Computed values

Calculations on LaBiO2Te [#63] with r2SCAN+rVV10 yield a net moment of 0.00 μB/atom.